According to vdW-DF, V4AlInC2 (P-6m2) (1 + 1 superlattice) (remark: doubtful: it includes the strain energy of another functional's geometry) has a ΔH$_f$ of -0.43 eV/atom.
At the PBEsol level, Cr$_4$Fe$_2$AlGa (Pmmm, no. 47) (1 + 1 superlattice) shows a ΔH$_f$ of -0.11 eV/atom.
According to LDA, RbTlF$_2$ (Amm2, no. 38) (1 + 1 superlattice) (remark: doubtful: it includes the strain energy of another functional's geometry) has a ΔH$_f$ of -2.46 eV/atom.
According to PBEsol, MoPt2 (Immm) has a ΔH$_f$ of -0.39 eV/atom.